{"formula": "BaPt2Al2", "sg": "I4/mmm", "case": "on the lattice of BaPt2Zn2", "xc": "r2SCAN+SOC", "calculated band-gap energy [eV]": 0.00}
{"formula": "hexagonal Y₂In", "sg": "P6₃/mmc", "case": "uniaxial strain ∥ [11̄00]: +1.2%", "xc": "DFT-HSE06", "calculated band-gap energy [eV]": 0.00}